First-principles data

## ordered Al0.25In0.75P (space group No. 215)
PBE results
atomic volume: 25 Å3/atom